At the DFT (PBEsol) level, Ge₂HfO₈Zr (space group I-4) shows a calculated density of 7.293 g/cm3, a mean nearest-neighbour distance of 1.838 Å, a unit cell dimension a of 4.855 Å, a unit cell dimension c of 10.49 Å and a ⟨d⟩ from the Ge site to its 4 NNs of 1.780 Å.

At the DFT (PBE) level, Hg₅STe₄ (space group I4/mmm) shows a theoretical bandgap of 0.00 eV.

According to r2SCAN meta-GGA, Cd6PAs3 (space group R-3m) has a formation enthalpy of 0.01 eV per atom.

At the DFT (PBE) level, CoCuPt (space group I4mm) shows a Drude plasma energy ħω_p along the c axis of 5.565 eV, a direction-averaged ρλ of 7.569 10⁻¹⁶ Ω m², a ρλ perpendicular to the c-axis of 6.779 10⁻¹⁶ Ω m² and a (ρλ)_c of 9.872 10⁻¹⁶ Ω m².